With HSE06-D3(BJ) on r2SCAN+rVV10 geometries, we obtain for one H2 molecule on free-standing graphene with a 16-atom hole (four rings, fused as in pyrene) whose 10 rim atoms are replaced by O (remark: r2SCAN+rVV10 missed its lab check on the few such cases measured; partly strain, at r2SCAN+rVV10's lattice constant; only a gas that has settled in a well meets a barrier) an energy relative to the free gas (at the transition state for passing through) of -0.037 eV.